Q: What does r2SCAN ΔSCF on r2SCAN+rVV10 geometries give for a Cl atom (bonded to Zr; one of 4 alike) of intact adsorbed ZrCl4 on amorphous Si3N4 (NH2: 4.3 nm⁻², NH: 4.3 nm⁻²) (at a coverage of 0.86/nm²) (remark: its lab check passed, but had no case like this; one small patch, and a learned potential made the glass; the surface is metastable, as it has a lower form)?
A: The EB(Cl 2p3/2) (adsorbate-free surface E_vac = 0, calibrated to one experimental line) is 202.30 eV.

Task: estimate the r2SCAN ΔSCF on r2SCAN+rVV10 geometries result for a Cl atom (bonded to Si; accepting an H bond from O; one of 2 alike) of intact adsorbed SiCl2 on α-cristobalite SiO2(101) surface with 4.9 single silanol groups per nm² (at a coverage of 0.61/nm²) (remark: its lab check passed, but had no case like this; at best metastable, as a reacted form is lower).
Answer: EB(Cl 2p3/2) (adsorbate-free surface E_vac = 0, calibrated to one experimental line) 204.71 eV

Task: estimate the r2SCAN ΔSCF on r2SCAN+rVV10 geometries result for a Cl atom (in Cl3Ti; bonded to Ti, and to Rh of the surface; one of 2 alike) of the adsorbed product of the step TiCl4 → TiCl3* + Cl* on pristine rhodium (111) substrate (at a coverage of 1.01/nm²) (remark: its lab check passed, but had no case like this; the product may have lower forms).
Answer: binding energy Eb of the chlorine 2p3/2 level with respect to the Fermi energy after calibration to one experimental line 198.58 eV

Q: What does r2SCAN ΔSCF on r2SCAN+rVV10 geometries give for a Cl atom (bonded to Al; accepting an H bond from O; one of 2 alike) of intact adsorbed AlCl3 on OH-terminated amorphous HfO2 (6.7 OH nm⁻²) (at a coverage of 0.84/nm²) (remark: its lab check passed, but had no case like this; one small patch, and a learned potential made the glass; a bond of the surface opens)?
A: The EB(Cl 2p3/2) (adsorbate-free surface E_vac = 0, calibrated to one experimental line) is 204.14 eV.

Q: What does PBEsol ΔSCF on r2SCAN+rVV10 geometries give for a Cl atom (bonded to B; one of 3 alike) of intact adsorbed BCl3 on (2×1)-reconstructed Si(100) surface with one Si–OH and one Si–H per dimer, all Si–OH on the same side of the row (at a coverage of 0.85/nm²) (remark: its lab check passed, but had no case like this; at best metastable, as a reacted form is lower)?
A: The EB(Cl 2p3/2) (adsorbate-free surface E_vac = 0, calibrated to one experimental line) is 203.52 eV.

Task: estimate the PBEsol ΔSCF on r2SCAN+rVV10 geometries result for a Cl atom (bonded to 3 Ta of the surface) of reacted HCl (split into Cl (on Ta) and H (on Ta)) on bare Ta(110) (coverage 0.81 per nm²) (remark: other products may be lower).
Answer: binding energy Eb of the chlorine 2p3/2 level with respect to the Fermi energy after calibration to one experimental line 199.82 eV

Q: What does PBEsol ΔSCF on r2SCAN+rVV10 geometries give for a Cl atom (bonded to 3 Co of the surface; one of 2 alike) of reacted AlCl3 (split into AlCl (on Co) and 2 × Cl (on Co)) on pristine cobalt (0001) substrate (at a coverage of 1.19/nm²) (remark: its lab check passed, but had no case like this; other products may be lower)?
A: The binding energy Eb of the chlorine 2p3/2 level with respect to the Fermi energy after calibration to one experimental line is 198.70 eV.

Task: estimate the PBEsol ΔSCF on r2SCAN+rVV10 geometries result for a Cl atom (bonded to Zn; accepting an H bond from O; one of 2 alike) of intact adsorbed ZnCl2 on hydroxylated α-Al2O3(0001) (15.3 bridging OH/nm²) (at a coverage of 0.73/nm²) (remark: its lab check passed, but had no case like this).
Answer: EB(Cl 2p3/2) (adsorbate-free surface E_vac = 0, calibrated to one experimental line) 202.55 eV

Q: What does RPBE ΔSCF on r2SCAN+rVV10 geometries give for a Cl atom (bonded to B, and to Ru of the surface; one of 3 alike) of intact adsorbed BCl3 on pristine ruthenium (0001) substrate (at a coverage of 0.99/nm²) (remark: its lab check passed, but had no case like this; at best metastable, as a reacted form is lower)?
A: The binding energy Eb of the chlorine 2p3/2 level with respect to the Fermi energy after calibration to one experimental line is 199.30 eV.

Task: estimate the PBEsol ΔSCF on r2SCAN+rVV10 geometries result for a Cl atom (in Cl3MoO; bonded to Mo, and to 2 Cu of the surface) of reacted MoOCl4 (split into Cl3MoO (on Cu) and Cl (on Cu)) on bare Cu(111) (coverage 1.14 per nm²) (remark: its lab check passed, but had no case like this; other products may be lower).
Answer: binding energy Eb of the chlorine 2p3/2 level with respect to the Fermi energy after calibration to one experimental line 198.52 eV

Task: estimate the RPBE ΔSCF on r2SCAN+rVV10 geometries result for a Cl atom (in ClMoO2; bonded to Mo) of the adsorbed product of the step O-H* + MoO2Cl2 → O-MoO2Cl* + HCl on TiN(111) with a complete O monolayer at the would-be N positions and 1/3 ML of H bound to O (at a coverage of 1.08/nm²) (remark: its lab check passed, but had no case like this; an idealized termination; the product may have lower forms).
Answer: binding energy Eb of the chlorine 2p3/2 level with respect to the Fermi energy after calibration to one experimental line 199.07 eV

Task: estimate the PBEsol ΔSCF on r2SCAN+rVV10 geometries result for a Cl atom (bonded to Al, and to Mo of the surface) of intact adsorbed AlCl3 on pristine molybdenum (110) substrate (at a coverage of 0.89/nm²) (remark: its lab check passed, but had no case like this; at best metastable, as a reacted form is lower).
Answer: binding energy Eb of the chlorine 2p3/2 level with respect to the Fermi energy after calibration to one experimental line 198.93 eV

Task: estimate the r2SCAN ΔSCF on r2SCAN+rVV10 geometries result for a Cl atom (in ClMoO2; bonded to Mo) of the adsorbed product of the step O-H* + MoO2Cl2 → O-MoO2Cl* + HCl on OH/4H-SiC(0001) (1 OH on every top-layer Si) (at a coverage of 1.02/nm²) (remark: its lab check passed, but had no case like this; an idealized termination; the product may have lower forms).
Answer: EB(Cl 2p3/2) (adsorbate-free surface E_vac = 0, calibrated to one experimental line) 203.33 eV

Task: estimate the r2SCAN ΔSCF on r2SCAN+rVV10 geometries result for a Cl atom (bonded to 3 Ir of the surface) of reacted HCl (split into Cl (on Ir) and H (on Ir)) on pristine iridium (111) substrate (at a coverage of 0.98/nm²) (remark: other products may be lower).
Answer: binding energy Eb of the chlorine 2p3/2 level with respect to the Fermi energy after calibration to one experimental line 198.80 eV

Task: estimate the r2SCAN ΔSCF on r2SCAN+rVV10 geometries result for a Cl atom (bonded to Zr of the surface; accepting an H bond from O; one of 2 alike) of reacted SiH2Cl2 (split into SiH2 (on O) and 2 × Cl (on Zr)) on hydroxylated monoclinic ZrO2(-111), with 4.5 bridging OH per nm² (coverage 0.75 per nm²) (remark: its lab check passed, but had no case like this; other products may be lower).
Answer: EB(Cl 2p3/2) (adsorbate-free surface E_vac = 0, calibrated to one experimental line) 202.25 eV

Q: What does RPBE ΔSCF on r2SCAN+rVV10 geometries give for a Cl atom (in ClGe; bonded to Ge) of reacted GeCl4 (split into ClGe (on Ru) and 3 × Cl (on Al and Ru)) on bare RuAl(110) (coverage 1.00 per nm²) (remark: its lab check passed, but had no case like this; other products may be lower; a charge-transfer final state, so the main line may lie higher)?
A: The binding energy Eb of the chlorine 2p3/2 level with respect to the Fermi energy after calibration to one experimental line is 198.48 eV.

Task: estimate the HSE06 ΔSCF on r2SCAN+rVV10 geometries result for a Cl atom (in ClHSi; bonded to Si; accepting an H bond from O) of the adsorbed product of the step O-H* + O-SiHCl2* → (O)2SiHCl* + HCl (earlier: SiHCl3 binds at O-H and loses Cl as HCl) on OH-terminated amorphous InGaZnO4 (6.9 OH nm⁻²) (at a coverage of 0.86/nm²) (remark: its lab check passed, but had no case like this; one small patch, and a learned potential made the glass; the surface is metastable, as it has a lower form; the product may have lower forms).
Answer: EB(Cl 2p3/2) (adsorbate-free surface E_vac = 0, calibrated to one experimental line) 204.54 eV

Task: estimate the r2SCAN ΔSCF on r2SCAN+rVV10 geometries result for a Cl atom (bonded to Al, and to Al of the surface; one of 2 alike) of intact adsorbed AlCl3 on bare AlN(10-10) (coverage 1.08 per nm²) (remark: its lab check passed, but had no case like this; at best metastable, as a reacted form is lower).
Answer: EB(Cl 2p3/2) (adsorbate-free surface E_vac = 0, calibrated to one experimental line) 204.31 eV

Q: What does r2SCAN ΔSCF on r2SCAN+rVV10 geometries give for a Cl atom (bonded to Mo, and to Ni of the surface) of intact adsorbed MoCl5 on clean NiSi(010) slab (Miller indices referred to the Pnma cell with b shortest) (at a coverage of 0.89/nm²) (remark: its lab check passed, but had no case like this; the thin slab distorts; the surface is metastable, as it has a lower form; partly dissociated, with a bond stretched by over 18%; at best metastable, as a reacted form is lower)?
A: The binding energy Eb of the chlorine 2p3/2 level with respect to the Fermi energy after calibration to one experimental line is 198.36 eV.

Q: What does r2SCAN ΔSCF on r2SCAN+rVV10 geometries give for a Cl atom (in Cl2Si; bonded to Si) of reacted Si2Cl6 (split into ClSi (on W), Cl2Si (on W) and 3 × Cl (on W)) on bare W(110) (coverage 0.88 per nm²) (remark: its lab check passed, but had no case like this; other products may be lower)?
A: The binding energy Eb of the chlorine 2p3/2 level with respect to the Fermi energy after calibration to one experimental line is 198.88 eV.

Q: What does RPBE ΔSCF on r2SCAN+rVV10 geometries give for a Cl atom (bonded to Hf, and to Al of the surface; one of 4 alike) of intact adsorbed HfCl4 on bare NiAl(110) surface (at a coverage of 1.08/nm²) (remark: its lab check passed, but had no case like this)?
A: The binding energy Eb of the chlorine 2p3/2 level with respect to the Fermi energy after calibration to one experimental line is 198.80 eV.

Q: What does r2SCAN ΔSCF on r2SCAN+rVV10 geometries give for a Cl atom (bonded to Al, and to Si of the surface; one of 2 alike) of intact adsorbed AlCl3 on adsorbate-free (111) surface of CoSi2 with Si/Co/Si as its top three atomic layers (at a coverage of 0.91/nm²) (remark: its lab check passed, but had no case like this)?
A: The binding energy Eb of the chlorine 2p3/2 level with respect to the Fermi energy after calibration to one experimental line is 199.03 eV.

Task: estimate the PBEsol ΔSCF on r2SCAN+rVV10 geometries result for a Cl atom (bonded to W; one of 4 alike) of gaseous tetrachlorooxotungsten (WOCl4) (isolated-molecule calculation) (remark: its lab check passed, but lacked some of these elements).
Answer: Cl 2p3/2 photoelectron peak position on a vacuum-referenced binding-energy scale calibrated with one experimental line 206.02 eV and EB(Cl 2p3/2) − EB(Cl 2p3/2, Cl bonded to H in HCl gas) -1.37 eV